Computed values

At the HSE03 level, CaMg2I6 (space group C2/m) shows a calculated band-gap energy of 4.2 eV.
At the PBEsol level, a CsCl-type AlFe(110) slab (6.1 Å slab) (remark: doubtful: it includes the strain energy of another functional's geometry) shows a surface formation energy of 2.4 J/m2.
At the LDA level, the (001) surface of MnP-type NiSi (space group Pnma) (11.3 Å film) shows a vacuum work function of 4.5 eV. Experimentally, NiSi (Pnma) has a work function of 4.82 eV.
According to PBEsol, the point defect Ge_P (site 3 of 6) in monoclinic ordered Ta0.5Nb0.5P (space group Cm, no. 8) (1/18 substitution) has a density of states within about 0.4 eV of the Fermi energy of 0.291 states/eV per atom.
At the B3LYP+D3(BJ)-ATM level, a trigonal ordered Sc0.5In0.5N(11-20) slab (space group P3m1, no. 156) (5.3 Å slab) shows an ionisation energy of 5.1 eV.
At the PBEsol level, rhombohedral CsKPt4Se6 (space group R3m, no. 160) shows an E_f of -0.6 eV/atom.
At the r2SCAN level, Os (space group Cmcm) shows a density of states within about 0.4 eV of the Fermi energy of 0.599 states/eV per atom.
According to r2SCAN, Ge2Si (space group C2/c) has an E_f of 0.0 eV/atom.
At the HSE06+D3(BJ)-ATM level, a cubic Si2Sr(001) slab (space group P4_332, no. 212) (6.5 Å slab) shows a calculated band-gap energy of 0.0 eV. When bulk Si2Sr (Si2Sr type, P4332) is measured, the band gap is 0.04 eV (thermal gap from carrier density at 180-300 K, Hall carrier density).
According to LDA, the point defect Co_Cu (site 2 of 3) in trigonal CuPt (space group P3m1, no. 156) (x_Co = 8.33%) has a unit-cell parameter a of 2.678 Å, a c-axis lattice parameter of 12.68 Å, an average distance from the dopant site to its 12 nearest neighbors of 2.597 Å and a lattice volume change on a per-atom basis of -0.193 %.
According to LDA, a full-Heusler Ga2IrLi(110) slab (6.4 Å slab) has a vacuum work function of 4.6 eV.
According to PBEsol, the point defect Si_Ga (next to 4 Sb) in orthorhombic Ga4In2P3Sb3 (space group Pmm2, no. 25) (1/8 substitution) has a unit-cell parameter a of 4.143 Å, a unit-cell parameter b of 12.89 Å, a c-axis lattice parameter of 5.757 Å, an average distance from the dopant site to its 4 nearest neighbors of 2.589 Å and a lattice volume change on a per-atom basis of -0.456 %.
According to PBEsol, the point defect Cd_In (next to 3 As and 1 P) in trigonal AsGaInP (space group P3m1, no. 156) (1/8 substitution) has an energy of substitution of 0.5 eV.
According to PBE, rhombohedral Li4Nb3O12Ta (space group R3, no. 146) (remark: doubtful: it includes the strain energy of another functional's geometry) has a mixing energy relative to LiNbO3 and LiTaO3 in the R3c structure of 1.698 meV/atom.
At the r2SCAN level, a B1 SY(001) slab (5.5 Å slab) shows an average nearest-neighbour interatomic distance of 2.759 Å, a geometric slab thickness excluding atomic radii of 3.219 Å and a shortest interatomic distance of 2.759 Å.
At the HSE06@PBE level, Hf2ZrSe6 (space group P-3m1) shows a calculated maximum gap around the Fermi energy of 0.925 eV and a calculated occupied-unoccupied gap of 0.925 eV.
According to PBE+D3(BJ), triclinic Bi3Sb3Se4Te5 (space group P1, no. 1) has a unit-cell parameter a of 4.212 Å, a unit-cell parameter b of 10.17 Å and a c-axis lattice parameter of 11.17 Å.
According to PBEsol, a C11b AlCr2(100) slab (4.4 Å slab) (remark: doubtful) has a vacuum work function of 4.1 eV.
According to r2SCAN, the point defect Va_B^× (next to 1 As and 3 Sb) in rhombohedral AsB2Sb (space group R3m, no. 160) (supercell of 32 atoms) has an average outward movement of the atoms coordinating the defect site of -0.051 Å and a maximum host-atom displacement of 0.075 Å.
At the PBEsol level, the (11-20) surface of InGaSbBi (space group R3m) (4.5 Å film) shows an EA of 3.8 eV.
At the PET-OMat-S (machine-learned potential) level, orthorhombic CrGe2S3 (space group Immm, no. 71) shows an atomic volume of 19 Å³/atom.
According to MACE-MPA-0 (machine-learned potential), a monoclinic AsGa6P5(100) slab (space group C2, no. 5) (17.6 Å slab) has a surface formation energy of 0.7 J/m2.
According to PBE, the (11-20) surface of NaSn2As2 (space group R-3m) (4.1 Å film) has an average nearest-neighbour interatomic distance of 2.665 Å, a geometric slab thickness excluding atomic radii of 2.329 Å and a shortest interatomic distance of 2.590 Å.
At the MACE-MPA-0 (machine-learned potential) level, a neutral Si-on-Ni antisite (next to 2 Co, 4 Ge, 2 Ni and 2 Si) in CoNi3SiGe3 (space group Pm) (32-atom cell, from the pure elements) shows an E_form of 1.9 eV.
According to WC, the point defect Va_N^× (site 2 of 2) in trigonal NNbTa (space group P31m, no. 157) (supercell of 27 atoms) has a density of states within about 0.4 eV of the Fermi energy of 0.468 states/eV per atom.
At the PET-OMAD-S (machine-learned potential) level, the point defect Va_Ru^× in trigonal Al6Cu2Ru (space group P-3m1, no. 164) (36-atom cell, chemical potentials of the pure elements) shows an E_form of 1.2 eV.
At the PBEsol level, rhombohedral HgMnTe2 (space group R3m, no. 160) (remark: not the ground state) shows a unit-cell parameter a of 4.521 Å, a c-axis lattice parameter of 21.75 Å, a mass density of 6.607 g/cm3, an average nearest-neighbour interatomic distance of 2.713 Å and a shortest interatomic distance of 2.665 Å.
At the r2SCAN level, In2Al2SbPAs2 (space group Pm) shows a calculated band-gap energy of 0.6 eV.
At the PET-OMAD-S (machine-learned potential) level, K substituting for Sr in SrPb3S2Se2 (space group R-3m) (1 in 4) shows an energy of substitution of 2.0 eV.
At the r2SCAN level, the point defect Nb_W^× in orthorhombic NbSi4W (space group Cmmm, no. 65) (supercell of 36 atoms) shows an average outward movement of the atoms coordinating the defect site of 0.020 Å and a maximum host-atom displacement of 0.023 Å.
At the MACE-MPA-0 (machine-learned potential) level, a trigonal CdHgS3Zn(11-20) slab (space group P3m1, no. 156) (6.0 Å slab) shows a surface formation energy of 0.3 J/m2.
At the r2SCAN level, the point defect Cl_Te in a sheet of BiSbSe2Te (1/7 substitution) shows an energy of substitution of -0.8 eV.